Calculated properties

crystal & system & theory & remark & oxygen-17 quadrupolar coupling C_Q [MHz] \\
\hline
amorphous indium-gallium oxide (3:1 In:Ga) & O atom (bonded to 2 In and 2 Ga; 2.79 Å from the defect) at an O vacancy with one H 3.6 Å away (charge -1; as H on metal; the missing O was bonded to 3 In and 1 Ga; the metals nearest to the vacant site are Ga at 1.3 Å, In at 1.7 Å, In at 2.6 Å, In at 2.6 Å and In at 3.7 Å) & LAK on r2SCAN geometries & such values missed their lab check; a learned potential made the glass; metals trap two of the electrons, and in HSE06 such forms are almost never as stable as charge +1 & -2.12 \\